First-principles data

With DFT (LDA), we obtain for neutral Y_{i} in YNi3Zn2 (space group Cmmm) (periodic cell with 36 atoms) a near-Fermi-level density of states (DOS, window half-width ≈ 0.4 eV) of 0.659 states/eV per atom.
With DFT-PBEsol, we obtain for HfPdNiAl (space group P63mc) a near-Fermi-level density of states (DOS, window half-width ≈ 0.4 eV) of 0.546 states/eV per atom.
With DFT (r2SCAN), we obtain for a neutral vanadium-on-Nb antisite defect in Nb2V5Mo5 (space group C2/m) (periodic cell with 36 atoms) a near-Fermi-level density of states (DOS, window half-width ≈ 0.4 eV) of 0.911 states/eV per atom.
Calculations on Te_{In} (site 2 of 2) in indium antimonide-IV (space group Cmcm) (1-in-12 replacement) with DFT-PBEsol yield a near-Fermi-level density of states (DOS, window half-width ≈ 0.4 eV) of 0.436 states/eV per atom.
Calculations on neutral Vac_{Sn} (site 2 of 3) in Sr2MgGa3Sn4 (space group C222) (periodic cell with 30 atoms) with hybrid DFT (HSE06) yield a near-Fermi-level density of states (DOS, window half-width ≈ 0.4 eV) of 0.301 states/eV per atom.
Calculations on Zn_{Cu} (next to 12 Co, 3 Cu and 1 Nb) in TiNbCo8Cu2 (space group Cm) (1-in-6 replacement) with SOGGA11 yield a near-Fermi-level density of states (DOS, window half-width ≈ 0.4 eV) of 1.484 states/eV per atom, a spin polarisation of the electronic states near the Fermi level of -33.84 %, a total spin magnetic moment of the cell of 18.62 μB and a largest single-site spin moment (m_max) of 1.192 μB.
With DFT (r2SCAN), we obtain for neutral Vac_{Ti} (6-fold site) in Ti3AlN2 (space group P63/mmc) (periodic cell with 48 atoms) a near-Fermi-level density of states (DOS, window half-width ≈ 0.4 eV) of 0.434 states/eV per atom.
With DFT (r2SCAN), we obtain for S_{As} in Pb2AsI (space group R3m) (1-in-7 replacement) a near-Fermi-level density of states (DOS, window half-width ≈ 0.4 eV) of 0.210 states/eV per atom.